DFT results

When FeSi-type OsSi (P2_13) (temperature: 600, bands: hse06, carriers: holes, doping: 19) is calculated with AMSET without the carriers' screening of phonons (r2SCAN's bands fitted to HSE06's, with spin-orbit coupling), the thermoelectric power from AMSET for 10¹⁹ holes/cm³ at 600 K is 435 uV/K, the (S²σ)_max for hole doping (AMSET, T = 600 K) is 36.2 μW/(cm K²), the peak thermoelectric power factor (PF) for holes along the most favorable axis calculated with AMSET at 600 K is 36.2 μW/(cm K²), the best-to-worst-axis S²σ ratio at 600 K from AMSET, at the hole concentration that maximises the best-axis S²σ is 1.0 and the peak p-type ZT at 600 K with an assumed lattice thermal conductivity is 1.12. When Cd2SbAs (P2_1/c) (temperature: 600, bands: hse06, carriers: holes, doping: 19) is calculated with AMSET without the carriers' screening of phonons (r2SCAN's bands fitted to HSE06's, with spin-orbit coupling), the thermoelectric power from AMSET for 10¹⁹ holes/cm³ at 600 K is 317 uV/K, the (S²σ)_max for hole doping (AMSET, T = 600 K) is 21.8 μW/(cm K²), the peak thermoelectric power factor (PF) for holes along the most favorable axis calculated with AMSET at 600 K is 29.9 μW/(cm K²), the best-to-worst-axis S²σ ratio at 600 K from AMSET, at the hole concentration that maximises the best-axis S²σ is 2.5 and the peak p-type ZT at 600 K with an assumed lattice thermal conductivity is 0.82. When Hg3ZnS4 (I-42m) (temperature: 600, bands: hse06, carriers: holes, doping: 19) is calculated with AMSET without the carriers' screening of phonons (r2SCAN's bands fitted to HSE06's, with spin-orbit coupling), the thermoelectric power from AMSET for 10¹⁹ holes/cm³ at 600 K is 476 uV/K, the (S²σ)_max for hole doping (AMSET, T = 600 K) is 15.8 μW/(cm K²), the peak thermoelectric power factor (PF) for holes along the most favorable axis calculated with AMSET at 600 K is 16.0 μW/(cm K²), the best-to-worst-axis S²σ ratio at 600 K from AMSET, at the hole concentration that maximises the best-axis S²σ is 1.0 and the peak p-type ZT at 600 K with an assumed lattice thermal conductivity is 0.58. When KPb4LaSe6 (I4_1/amd) (temperature: 600, bands: hse06, carriers: holes, doping: 19) is calculated with AMSET without the carriers' screening of phonons (r2SCAN's bands fitted to HSE06's, with spin-orbit coupling), the thermoelectric power from AMSET for 10¹⁹ holes/cm³ at 600 K is 332 uV/K, the (S²σ)_max for hole doping (AMSET, T = 600 K) is 9.2 μW/(cm K²), the peak thermoelectric power factor (PF) for holes along the most favorable axis calculated with AMSET at 600 K is 13.7 μW/(cm K²), the best-to-worst-axis S²σ ratio at 600 K from AMSET, at the hole concentration that maximises the best-axis S²σ is 77.0 and the peak p-type ZT at 600 K with an assumed lattice thermal conductivity is 0.41. When HgCd2ZnSb4 (P2_1) (temperature: 600, bands: hse06, carriers: holes, doping: 19) is calculated with AMSET without the carriers' screening of phonons (r2SCAN's bands fitted to HSE06's, with spin-orbit coupling), the thermoelectric power from AMSET for 10¹⁹ holes/cm³ at 600 K is 258 uV/K, the (S²σ)_max for hole doping (AMSET, T = 600 K) is 24.7 μW/(cm K²), the peak thermoelectric power factor (PF) for holes along the most favorable axis calculated with AMSET at 600 K is 38.4 μW/(cm K²), the best-to-worst-axis S²σ ratio at 600 K from AMSET, at the hole concentration that maximises the best-axis S²σ is 2.2 and the peak p-type ZT at 600 K with an assumed lattice thermal conductivity is 0.79. We ran AMSET without the carriers' screening of phonons (r2SCAN's bands fitted to HSE06's, with spin-orbit coupling) on Na2MgSi (P63/mmc) (temperature: 600, bands: hse06, carriers: holes, doping: 19) and found that its thermoelectric power from AMSET for 10¹⁹ holes/cm³ at 600 K is 215 uV/K, its (S²σ)_max for hole doping (AMSET, T = 600 K) is 49.1 μW/(cm K²), its peak thermoelectric power factor (PF) for holes along the most favorable axis calculated with AMSET at 600 K is 72.7 μW/(cm K²), its best-to-worst-axis S²σ ratio at 600 K from AMSET, at the hole concentration that maximises the best-axis S²σ is 35.8 and its peak p-type ZT at 600 K with an assumed lattice thermal conductivity is 1.49. We ran AMSET without the carriers' screening of phonons (r2SCAN's bands fitted to HSE06's, with spin-orbit coupling) on WMoTe4 (Pmma) (temperature: 600, bands: hse06, carriers: holes, doping: 19) and found that its thermoelectric power from AMSET for 10¹⁹ holes/cm³ at 600 K is 405 uV/K, its (S²σ)_max for hole doping (AMSET, T = 600 K) is 31.5 μW/(cm K²), its peak thermoelectric power factor (PF) for holes along the most favorable axis calculated with AMSET at 600 K is 48.3 μW/(cm K²), its best-to-worst-axis S²σ ratio at 600 K from AMSET, at the hole concentration that maximises the best-axis S²σ is 50.6 and its peak p-type ZT at 600 K with an assumed lattice thermal conductivity is 1.35. When CuHg2AlTe4 (I-42m) (temperature: 600, bands: hse06, carriers: holes, doping: 19) is calculated with AMSET without the carriers' screening of phonons (r2SCAN's bands fitted to HSE06's, with spin-orbit coupling), the thermoelectric power from AMSET for 10¹⁹ holes/cm³ at 600 K is 342 uV/K, the (S²σ)_max for hole doping (AMSET, T = 600 K) is 13.2 μW/(cm K²), the peak thermoelectric power factor (PF) for holes along the most favorable axis calculated with AMSET at 600 K is 13.2 μW/(cm K²), the best-to-worst-axis S²σ ratio at 600 K from AMSET, at the hole concentration that maximises the best-axis S²σ is 1.0 and the peak p-type ZT at 600 K with an assumed lattice thermal conductivity is 0.47. We ran AMSET without the carriers' screening of phonons (r2SCAN's bands fitted to HSE06's, with spin-orbit coupling) on BaNiO2 (Cmcm) (temperature: 600, bands: hse06, carriers: holes, doping: 19) and found that its thermoelectric power from AMSET for 10¹⁹ holes/cm³ at 600 K is 523 uV/K, its (S²σ)_max for hole doping (AMSET, T = 600 K) is 3.1 μW/(cm K²), its peak thermoelectric power factor (PF) for holes along the most favorable axis calculated with AMSET at 600 K is 9.5 μW/(cm K²), its best-to-worst-axis S²σ ratio at 600 K from AMSET, at the hole concentration that maximises the best-axis S²σ is 740.8 and its peak p-type ZT at 600 K with an assumed lattice thermal conductivity is 0.17. We ran AMSET without the carriers' screening of phonons (r2SCAN's bands fitted to HSE06's, with spin-orbit coupling) on AuScS2 (R-3m) (temperature: 600, bands: hse06, carriers: holes, doping: 19) and found that its thermoelectric power from AMSET for 10¹⁹ holes/cm³ at 600 K is 280 uV/K, its (S²σ)_max for hole doping (AMSET, T = 600 K) is 5.8 μW/(cm K²), its peak thermoelectric power factor (PF) for holes along the most favorable axis calculated with AMSET at 600 K is 8.2 μW/(cm K²), its best-to-worst-axis S²σ ratio at 600 K from AMSET, at the hole concentration that maximises the best-axis S²σ is 1.7 and its peak p-type ZT at 600 K with an assumed lattice thermal conductivity is 0.25. We ran AMSET without the carriers' screening of phonons (r2SCAN's bands fitted to HSE06's, with spin-orbit coupling) on Ga2Te5 (C2/m) (temperature: 600, bands: hse06, carriers: holes, doping: 19) and found that its thermoelectric power from AMSET for 10¹⁹ holes/cm³ at 600 K is 385 uV/K, its peak thermoelectric power factor (PF) for holes along the most favorable axis calculated with AMSET at 600 K is 16.3 μW/(cm K²) and its best-to-worst-axis S²σ ratio at 600 K from AMSET, at the hole concentration that maximises the best-axis S²σ is 5.3. When Ru2ZnGa4Ge (P4_2/m) (temperature: 600, bands: hse06, carriers: holes, doping: 19) is calculated with AMSET without the carriers' screening of phonons (r2SCAN's bands fitted to HSE06's, with spin-orbit coupling), the thermoelectric power from AMSET for 10¹⁹ holes/cm³ at 600 K is 391 uV/K, the (S²σ)_max for hole doping (AMSET, T = 600 K) is 37.0 μW/(cm K²), the peak thermoelectric power factor (PF) for holes along the most favorable axis calculated with AMSET at 600 K is 49.8 μW/(cm K²), the best-to-worst-axis S²σ ratio at 600 K from AMSET, at the hole concentration that maximises the best-axis S²σ is 1.6 and the peak p-type ZT at 600 K with an assumed lattice thermal conductivity is 1.25. When Cu2HgTiSe4 (I-42m) (temperature: 600, bands: hse06, carriers: holes, doping: 19) is calculated with AMSET without the carriers' screening of phonons (r2SCAN's bands fitted to HSE06's, with spin-orbit coupling), the thermoelectric power from AMSET for 10¹⁹ holes/cm³ at 600 K is 504 uV/K, the (S²σ)_max for hole doping (AMSET, T = 600 K) is 20.6 μW/(cm K²), the peak thermoelectric power factor (PF) for holes along the most favorable axis calculated with AMSET at 600 K is 23.1 μW/(cm K²), the best-to-worst-axis S²σ ratio at 600 K from AMSET, at the hole concentration that maximises the best-axis S²σ is 1.4 and the peak p-type ZT at 600 K with an assumed lattice thermal conductivity is 0.75. We ran AMSET without the carriers' screening of phonons (r2SCAN's bands fitted to HSE06's, with spin-orbit coupling) on spinel CdIn2Se4 (temperature: 600, bands: hse06, carriers: holes, doping: 19) and found that its thermoelectric power from AMSET for 10¹⁹ holes/cm³ at 600 K is 543 uV/K, its (S²σ)_max for hole doping (AMSET, T = 600 K) is 9.6 μW/(cm K²), its peak thermoelectric power factor (PF) for holes along the most favorable axis calculated with AMSET at 600 K is 9.6 μW/(cm K²), its best-to-worst-axis S²σ ratio at 600 K from AMSET, at the hole concentration that maximises the best-axis S²σ is 1.0 and its peak p-type ZT at 600 K with an assumed lattice thermal conductivity is 0.49. We ran AMSET without the carriers' screening of phonons (r2SCAN's bands fitted to HSE06's, without spin-orbit coupling) on Rb2LiSb (P6_3/mmc) (temperature: 600, bands: hse06, carriers: holes, doping: 19) and found that its thermoelectric power from AMSET for 10¹⁹ holes/cm³ at 600 K is 479 uV/K, its (S²σ)_max for hole doping (AMSET, T = 600 K) is 4.4 μW/(cm K²), its peak thermoelectric power factor (PF) for holes along the most favorable axis calculated with AMSET at 600 K is 5.9 μW/(cm K²), its best-to-worst-axis S²σ ratio at 600 K from AMSET, at the hole concentration that maximises the best-axis S²σ is 4.2 and its peak p-type ZT at 600 K with an assumed lattice thermal conductivity is 0.23. We ran AMSET without the carriers' screening of phonons (r2SCAN's bands fitted to HSE06's, with spin-orbit coupling) on Ag2HgSiTe4 (I-4) (temperature: 600, bands: hse06, carriers: holes, doping: 19) and found that its thermoelectric power from AMSET for 10¹⁹ holes/cm³ at 600 K is 384 uV/K, its (S²σ)_max for hole doping (AMSET, T = 600 K) is 13.7 μW/(cm K²), its peak thermoelectric power factor (PF) for holes along the most favorable axis calculated with AMSET at 600 K is 14.0 μW/(cm K²), its best-to-worst-axis S²σ ratio at 600 K from AMSET, at the hole concentration that maximises the best-axis S²σ is 1.0 and its peak p-type ZT at 600 K with an assumed lattice thermal conductivity is 0.56. When Sc3Au3Sb4 (I-43d) (temperature: 600, bands: hse06, carriers: holes, doping: 19) is calculated with AMSET without the carriers' screening of phonons (r2SCAN's bands fitted to HSE06's, with spin-orbit coupling), the thermoelectric power from AMSET for 10¹⁹ holes/cm³ at 600 K is 562 uV/K, the (S²σ)_max for hole doping (AMSET, T = 600 K) is 76.2 μW/(cm K²), the peak thermoelectric power factor (PF) for holes along the most favorable axis calculated with AMSET at 600 K is 76.2 μW/(cm K²), the best-to-worst-axis S²σ ratio at 600 K from AMSET, at the hole concentration that maximises the best-axis S²σ is 1.0 and the peak p-type ZT at 600 K with an assumed lattice thermal conductivity is 2.38. We ran AMSET without the carriers' screening of phonons (r2SCAN's bands fitted to HSE06's, with spin-orbit coupling) on CsCu2VTe4 (C2) (temperature: 600, bands: hse06, carriers: holes, doping: 19) and found that its thermoelectric power from AMSET for 10¹⁹ holes/cm³ at 600 K is 406 uV/K, its (S²σ)_max for hole doping (AMSET, T = 600 K) is 6.8 μW/(cm K²), its peak thermoelectric power factor (PF) for holes along the most favorable axis calculated with AMSET at 600 K is 10.5 μW/(cm K²), its best-to-worst-axis S²σ ratio at 600 K from AMSET, at the hole concentration that maximises the best-axis S²σ is 7.1 and its peak p-type ZT at 600 K with an assumed lattice thermal conductivity is 0.32. We ran AMSET without the carriers' screening of phonons (r2SCAN's bands fitted to HSE06's, with spin-orbit coupling) on Zn2AuInTe4 (I-42m) (temperature: 600, bands: hse06, carriers: holes, doping: 19) and found that its thermoelectric power from AMSET for 10¹⁹ holes/cm³ at 600 K is 345 uV/K, its (S²σ)_max for hole doping (AMSET, T = 600 K) is 17.3 μW/(cm K²), its peak thermoelectric power factor (PF) for holes along the most favorable axis calculated with AMSET at 600 K is 17.8 μW/(cm K²), its best-to-worst-axis S²σ ratio at 600 K from AMSET, at the hole concentration that maximises the best-axis S²σ is 1.1 and its peak p-type ZT at 600 K with an assumed lattice thermal conductivity is 0.66. We ran AMSET without the carriers' screening of phonons (r2SCAN's bands fitted to HSE06's, with spin-orbit coupling) on Ba3CaCe3ThAs8 (R-3m) (temperature: 600, bands: hse06, carriers: holes, doping: 19) and found that its thermoelectric power from AMSET for 10¹⁹ holes/cm³ at 600 K is 501 uV/K, its (S²σ)_max for hole doping (AMSET, T = 600 K) is 22.3 μW/(cm K²), its peak thermoelectric power factor (PF) for holes along the most favorable axis calculated with AMSET at 600 K is 23.2 μW/(cm K²), its best-to-worst-axis S²σ ratio at 600 K from AMSET, at the hole concentration that maximises the best-axis S²σ is 1.1 and its peak p-type ZT at 600 K with an assumed lattice thermal conductivity is 0.76. When AuAsTe (C2/c) (temperature: 600, carriers: holes, doping: 19) is calculated with AMSET, without screening, in r2SCAN with spin-orbit coupling, the thermoelectric power from AMSET for 10¹⁹ holes/cm³ at 600 K is 376 uV/K.